At the HSE06 level, PbLi₂GeTe₄ [I4̄2m] shows a theoretical minimum direct band gap of 1.111 eV.
At the PBEsol level, PdFe₄V [F4̄3m] (remark: doubtful) shows a density of states within about 0.2 eV of the Fermi energy of 0.913 states/eV per atom, a spin polarization around the Fermi energy of 1.92 %, a G_VRH of 117.0 GPa, a Hill Young's modulus E_H of 294.6 GPa, a single-crystal elastic constant C11 of 333.9 GPa and a single-crystal elastic constant C12 of 138.1 GPa.
According to LDA, AlCo [P6/mmm] has a theoretical E_g of 0.0 eV. In the lab, AlCo (Pm-3m) shows a band gap of 0 eV (metallic, no gap).
According to HSE06, SnThRbCsS₄ [P2/m] (remark: without LO-TO splitting) has a top zone-centre optical mode of 294 cm-1.
At the HSE12 level, SrBaSi [P42/mmc] shows a theoretical E_g of 0.4 eV.
At the MACE-MPA-0 (machine-learned potential) level, AlGaBP₃ [Imm2] shows a volume per atom of 17 Å³ per atom.
According to Stillinger-Weber (force field), Zn₃HgS₄ [Cm] (under 1.5 GPa) has a volume per atom of 21 Å³ per atom.
At the HSE06 level, BiAg₃Se₄ [I4̄2m] shows a density of states within about 0.2 eV of the Fermi energy of 0.055 states/eV per atom.